DFT results

HSE06 on r2SCAN geometries predicts that an O atom (bonded to 1 Ga and 2 Zn; to 1 In, 1 Ga and 2 Zn without the defect; 2.40 Å from the defect) at an O vacancy (charge +2; the missing O was bonded to 2 Ga and 1 Zn; nearest metals Ga at 2.2 Å, Zn at 2.3 Å, Ga at 2.6 Å, Zn at 3.0 Å and Ga at 3.3 Å) in InGaZnO4 (amorphous, low density, 5.24 g/cm³) (remark: such values missed their lab check; a learned potential made the glass; the structure isn't a minimum in HSE06; includes a lasting rearrangement of the glass) has a ¹⁷O quadrupolar coupling constant C_Q of 5.73 MHz.